Simulation summary

RPBE//rev-vdW-DF2 gives Ir(CH$_2$CHCH$_2$)(CH$_2$CCH$_2$)(ads) on IrSi(011) (b < a < c setting) with outermost Si layer (remark: the same calculation in rev-vdW-DF2 missed its lab check) a reaction energy of formation from solid iridium, gaseous CH$_4$ and gaseous H$_2$ of 6.78 eV.
ωB97M-V/C-PCM//B3LYP-D4 predicts that Si–N bond cleavage in Si(NH$_2$)$_2$F-NHSiH$_3$ (silicon nitride cluster model) via acid hydrolysis with aqueous H$_3$O⁺ (1 further explicit water, etchant at 1 mol/L, an alternative to the lowest path found, associative path) (remark: this method missed its lab check; with so few waters the separated reactants lie too high, so the etchant seems too reactive; ωB97M-V's Si-N barriers are far below those from measured etch rates) has a ΔG‡(25 °C, largest rise from reactants or any earlier minimum) of 86.3 kJ mol⁻¹.
ωB97M-V//r2SCAN+rVV10 gives the reaction Zn* + 2 F* + DME(g) → Zn vacancy + ZnF2(DME)(g) (DME = 1,2-dimethoxyethane) at a top Zn atom (originally bonded to 4 F and 1 O) on fluorinated hexagonal wurtzite (P6_3mc) ZnO(10-10) with 11.9 F/nm² (1.34 nm² supercell) (remark: not checked against measurements; the surface is metastable, as it has a lower form) a total reaction energy per atom removed of 1.52 eV.
ωB97M-V//r2SCAN+rVV10 gives the reaction Mo(CO)6 → MoC6O6(NH2)* (in which the surface's Si-N bond parts, with what it took from the surface in brackets) at a full inhibitor layer of 1,2,4-triazole (bound by triazole + NH2* → C2H2N3* + NH3; 3.4 per nm²), less one molecule per cell, on amorphous Si$_3$N$_4$ with 4.3×10¹⁴ cm⁻² NH$_2$ and 4.3×10¹⁴ cm⁻² NH (surface cell area 1.16 nm²) (remark: not checked against measurements; its edge-sharing tetrahedra may be unusually reactive; one patch of a glass that a learned potential made; the slab has a lower form) a transition-state energy relative to the separated reactants of 1.46 eV, an activation energy E$_a$ referenced to the adsorbed state of 2.25 eV, a shift of the transition-state energy by the inhibitor, inhibited less uninhibited surface, each at its best site of 0.29 eV and a ΔE$_{rxn}$ (separated reactants → adsorbed products) of -0.23 eV.
rev-vdW-DF2 predicts that the reaction CH3CH* → CH3C* + H* on Ni/Si-terminated NiSi(111) has a C-H separation at the saddle point for the dissociating bond of 1.75 angstrom, an absolute value of the transition-state imaginary frequency, frozen slab of 1055 cm⁻¹, a q$_{Bader}$(ads) at the TS of -1.70 e and a ZPE difference between transition state and initial state of -0.17 eV.
r2SCAN+rVV10 gives the reaction Cl* + PH2(tBu) → PH(tBu)* + HCl (PH2(tBu) = (tert-butyl)phosphine) on dimerized Si(100)-(2×1) surface saturated with one Cl atom per dimer atom (surface cell area 1.18 nm²) a final-state (FS) bond length of the new P–Si bond of 2.28 angstrom.
LAK on r2SCAN geometries predicts that an O atom (bonded to 1 In, 1 Ga and 1 Zn; 2.96 Å from the defect) at interstitial H (charge +1; as a hydroxyl; nearest metals Zn at 2.4 Å, In at 2.6 Å, In at 2.7 Å, In at 2.8 Å and In at 2.8 Å) in amorphous InGaZnO$_4$ generated with a cooling rate of 3 K/ps (remark: such values missed their lab check; a learned potential made the glass) has a ¹⁷O quadrupole coupling constant (C_Q) of 5.02 MHz.
HISS predicts that N on O's site in amorphous Ga2O3 (at an O site originally bonded to Ga at 1.86 Å, Ga at 1.86 Å, Ga at 1.91 Å, Fermi level at the conduction band minimum, against ½N2 and ½O2) (remark: a learned potential made the glass; not checked against measurements, and a related check on crystals missed; one site in one model) has an energy of formation for charge state -1 of 2.92 eV.
ωB97M-V//r2SCAN+rVV10 with a CCSD(T) cluster correction gives the reaction O-SiCl3* + H → O-SiCl2* + HCl (ligand's removal by a hydrogen atom; following O-H* + SiCl4 → O-SiCl3* + HCl; the grafted Si is bonded to one O of the surface) on α-cristobalite SiO2(101) with 4.9 single silanols per nm² (1.63 nm² cell) (remark: not checked against measurements) an adsorption energy prior to reaction, negative for binding of 0.01 eV, an E$_{rxn}$ (separated products vs. separated reactants) of 0.35 eV, a product-complex energy relative to the separated reactants (products adsorbed, not yet desorbed) of 0.06 eV and an energy required to desorb the gaseous product of 0.29 eV.
r2SCAN-D4//PBE0-D3(BJ) predicts that the gas-phase reaction Ge(OMe)4 + H2O → Ge(OH)(OMe)3 + MeOH (remark: not checked against measurements) has a ΔH_298K for the reaction of 1.1 kJ mol⁻¹.
r2SCAN+rVV10 predicts that the reaction H2O(g) → O(surface) + H2(g) on platinum (111) surface, bare before adsorption, with 11.2 × 10¹⁴ O atoms/cm² adsorbed (0.80 nm² supercell) (remark: this method missed its lab check; a rebuilt layer, which a real surface needn't reach; r2SCAN+rVV10's magnetism here may be an artefact) has a coverage-averaged reaction energy, 0 → this coverage of 1.48 eV.
HSE06-D3//r2SCAN+rVV10 predicts that H$_2$S over fluorinated m-HfO$_2$(001) (7.6 F_br per nm²) (molecular adsorption, coverage 0.95 nm⁻²) (remark: not checked against measurements; one of several forms of this termination; the surface is metastable, as it has a lower form) has an adsorption energy E$_{ads}$ (negative = exothermic) of -0.95 eV.